Simulation summary

Crystal & Case & Theory & Remark & Result \\
\hline
amorphous Si$_{3}$N$_{4}$ with surface densities of 4.3 NH$_{2}$ and 4.3 NH per nm² & reaction N-H* + Ru(EtCp)(dmpd) → N-Ru(dmpd)* + EtCpH (Ru(EtCp)(dmpd) = (2,4-dimethylpentadienyl)(ethylcyclopentadienyl)ruthenium) at a full inhibitor layer of acetylacetone (enol) (bound by Hacac + NH2* → C5H7O2* + NH3; 3.4 per nm²), less one molecule per cell,, 1.16 nm² cell, gas at 10 Pa & transition-state theory on HSE06-D3(BJ)//r²SCAN+rVV10 & not checked against measurements; a spectator ligand has slipped on or left its metal; crowded by its periodic images; its edge-sharing tetrahedra may be unusually reactive; one patch of a glass that a learned potential made; the slab has a lower form; with estimated vibrations & log10 of the net rate per site in s⁻¹, ignoring competing reactions (150 °C) -36.4; log10 of the net rate per site in s⁻¹, ignoring competing reactions (250 °C) -30.0; log10 of the net rate per site in s⁻¹, ignoring competing reactions (350 °C) -25.6 \\
clean TiN(100) surface & reaction thiophene → C4H4S* (with its ring open), 1.16 nm² cell, gas at 10 Pa & transition-state theory on optB88-vdW//r²SCAN+rVV10 & r2SCAN+rVV10 missed its lab check on sticking probabilities; the product can fall back, so it assumes a further step that takes 1 s & log10 of the net rate per site in s⁻¹, ignoring competing reactions (150 °C) -4.7; log10 of the net rate per site in s⁻¹, ignoring competing reactions (250 °C) -6.3; log10 of the net rate per site in s⁻¹, ignoring competing reactions (350 °C) -7.4; log10 of the net rate per site in s⁻¹, ignoring competing reactions (450 °C) -8.2 \\
SiOCH, modeled as methylated amorphous SiO$_{2}$ with 2.8 Si-CH$_{3}$ and 1.4 OH per nm² & reaction O-H* + IMe → O* and (IMe·H)* (IMe = 1,3-dimethylimidazol-2-ylidene), 1.45 nm² cell, gas at 10 Pa & transition-state theory on r²SCAN+rVV10 & this method missed its lab check on sticking probabilities; one patch of a glass that a learned potential made; the product can fall back, so it assumes a further step that takes 1 s; the slab may have a lower form & log10 of the net rate per site in s⁻¹, ignoring competing reactions (150 °C) 0.7; log10 of the net rate per site in s⁻¹, ignoring competing reactions (250 °C) -1.5; log10 of the net rate per site in s⁻¹, ignoring competing reactions (350 °C) -3.5; log10 of the net rate per site in s⁻¹, ignoring competing reactions (450 °C) -4.9 \\
OH-terminated amorphous HfO$_{2}$ (6.7 OH nm⁻²) & reaction O-[C6H15Si]* + HfCp(NMe2)3 → O-Hf(C5H5)(NMe2)2* + [C6H15Si]NMe2 (HfCp(NMe2)3 = (cyclopentadienyl)tris(dimethylamido)hafnium) at a full inhibitor layer of butyl(dimethylamino)dimethylsilane (bound by SiMe2(nBu)(NMe2) + H* → SiC6H15* + C2H7N; 2.5 per nm²), 1.19 nm² cell, gas at 10 Pa & transition-state theory on r²SCAN+rVV10 & not checked against measurements; from a constrained structure, not a true saddle; one patch of a glass that a learned potential made; the final products' energy is unknown; with estimated vibrations & log10 of the net rate per site in s⁻¹, ignoring competing reactions (150 °C) -51.2; log10 of the net rate per site in s⁻¹, ignoring competing reactions (250 °C) -42.8; log10 of the net rate per site in s⁻¹, ignoring competing reactions (350 °C) -37.1 \\
clean Ru(0001) & reaction HfCp(NMe2)3 → Hf(C5H5)(NMe2)2* + NMe2* (HfCp(NMe2)3 = (cyclopentadienyl)tris(dimethylamido)hafnium) at a full inhibitor layer of acetylacetone (enol) (bound by Hacac → C5H7O2* + ½ H2; 2.5 per nm²), 1.57 nm² cell, gas at 10 Pa & transition-state theory on optB88-vdW//r²SCAN+rVV10 & not checked against measurements; an unconfirmed saddle; the inhibitors move aside, over an unknown barrier; with estimated vibrations & log10 of the net rate per site in s⁻¹, ignoring competing reactions (150 °C) -25.1; log10 of the net rate per site in s⁻¹, ignoring competing reactions (250 °C) -21.7; log10 of the net rate per site in s⁻¹, ignoring competing reactions (350 °C) -19.6 \\
OH-terminated amorphous Al$_{2}$O$_{3}$ (7.2 OH nm⁻²) & reaction [C6H6N]* + Mo(cht)(CO)3 → [C6H6N]Mo(cht)(CO)2* + CO (Mo(cht)(CO)3 = tricarbonyl(cycloheptatriene)molybdenum) at a full inhibitor layer of aniline (bound by aniline + OH* → C6H6N* + H2O; 4.5 per nm²), 1.11 nm² cell, gas at 10 Pa & transition-state theory on rev-vdW-DF2//r²SCAN+rVV10 & not checked against measurements; from a constrained structure, not a true saddle; one patch of a glass that a learned potential made; the final products' energy is unknown; the slab has a lower form; with estimated vibrations & log10 of the net rate per site in s⁻¹, ignoring competing reactions (150 °C) -68.0; log10 of the net rate per site in s⁻¹, ignoring competing reactions (250 °C) -55.4; log10 of the net rate per site in s⁻¹, ignoring competing reactions (350 °C) -46.8 \\
clean W(110) & reaction HfCp(NMe2)3 → C11H22HfN3* + H* (by C-H scission; HfCp(NMe2)3 = (cyclopentadienyl)tris(dimethylamido)hafnium) at a full inhibitor layer of aniline (bound by aniline → C6H6N* + ½ H2; 2.0 per nm²), 1.48 nm² cell, gas at 10 Pa & transition-state theory on rev-vdW-DF2//r²SCAN+rVV10 & not checked against measurements; assumes that the H is carried off; its electronic state is in doubt; with estimated vibrations & log10 of the net rate per site in s⁻¹, ignoring competing reactions (150 °C) -2.5; log10 of the net rate per site in s⁻¹, ignoring competing reactions (250 °C) -3.4; log10 of the net rate per site in s⁻¹, ignoring competing reactions (350 °C) -4.0 \\
clean Cu(111) & reaction [C6H5S]* + HfCl4 → Cl* + [C6H5S]HfCl3 at a full inhibitor layer of benzenethiol (bound by PhSH → C6H5S* + ½ H2; 5.4 per nm²), 1.48 nm² cell, gas at 10 Pa & transition-state theory on optB88-vdW//r²SCAN+rVV10 & not checked against measurements; a higher saddle may lie on the way; an inhibitor lifts off the surface, over an unknown barrier; from a constrained structure, not a true saddle; with estimated vibrations & log10 of the net rate per site in s⁻¹, ignoring competing reactions (150 °C) -6.5; log10 of the net rate per site in s⁻¹, ignoring competing reactions (250 °C) -5.2; log10 of the net rate per site in s⁻¹, ignoring competing reactions (350 °C) -4.3 \\
amorphous MoO$_{3}$ with an OH density of 4.1 nm⁻², as a model of native Mo oxide & reaction [C4H9O3P]H* + MoO2Cl2 → [C4H9O3P]MoO2Cl* + HCl at a full inhibitor layer of butylphosphonic acid (bound by BuPO3H2 + OH* → PC4H10O3* + H2O; 3.4 per nm²), 1.46 nm² cell, gas at 10 Pa & transition-state theory on ωB97M-V//r²SCAN+rVV10 & not checked against measurements; a chelated product may be lower; from a constrained structure, not a true saddle; one patch of a glass that a learned potential made; with estimated vibrations & log10 of the net rate per site in s⁻¹, ignoring competing reactions (250 °C) 0.9; log10 of the net rate per site in s⁻¹, ignoring competing reactions (400 °C) 0.5; log10 of the net rate per site in s⁻¹, ignoring competing reactions (550 °C) 0.2 \\
Cu$_{2}$O(100) with 5.6×10¹⁴ cm⁻² bridging OH (copper native oxide model) & reaction C4H12NSi* + H2O → C4H13NOSi + H* at a full inhibitor layer of bis(dimethylamino)dimethylsilane (bound by SiMe2(NMe2)2 + H* → SiC4H12N* + C2H7N; 1.4 per nm²), 1.43 nm² cell, gas at 10 Pa & transition-state theory on rev-vdW-DF2//r²SCAN+rVV10 & r2SCAN+rVV10 missed its lab check on layers' densities and losses; with estimated vibrations & log10 of the net rate per site in s⁻¹, ignoring competing reactions (150 °C) -13.4; log10 of the net rate per site in s⁻¹, ignoring competing reactions (250 °C) -10.8; log10 of the net rate per site in s⁻¹, ignoring competing reactions (350 °C) -9.0; log10 of the net rate per site in s⁻¹, ignoring competing reactions (450 °C) -7.7 \\
clean Mo(110) & reaction Mo(CO)6 → Mo(CO)6* (between the inhibitors) at a full inhibitor layer of butylamine (bound by BuNH2 → C4H10N* + ½ H2; 5.9 per nm²), less one molecule per cell,, 1.54 nm² cell, gas at 10 Pa & transition-state theory on optB88-vdW//r²SCAN+rVV10 & not checked against measurements; from a constrained structure, not a true saddle; its electronic state is in doubt; the top may be a constrained point on the way into the layer; with estimated vibrations & log10 of the net rate per site in s⁻¹, ignoring competing reactions (150 °C) -15.7; log10 of the net rate per site in s⁻¹, ignoring competing reactions (250 °C) -13.3; log10 of the net rate per site in s⁻¹, ignoring competing reactions (350 °C) -11.6 \\
OH-terminated amorphous Ta$_{2}$O$_{5}$ (4.7 OH nm⁻²) & reaction O-H* + Hf(MeCp)2Me2 → O-Hf(MeCp)Me2* + MeCpH (Hf(MeCp)2Me2 = dimethylbis(methylcyclopentadienyl)hafnium), 1.27 nm² cell, gas at 10 Pa & transition-state theory on r²SCAN+rVV10 & this method missed its lab check on sticking probabilities; one patch of a glass that a learned potential made; the slab has a lower form; with estimated vibrations & log10 of the net rate per site in s⁻¹, ignoring competing reactions (150 °C) -2.4; log10 of the net rate per site in s⁻¹, ignoring competing reactions (250 °C) -1.2; log10 of the net rate per site in s⁻¹, ignoring competing reactions (350 °C) -1.4; log10 of the net rate per site in s⁻¹, ignoring competing reactions (450 °C) -1.5 \\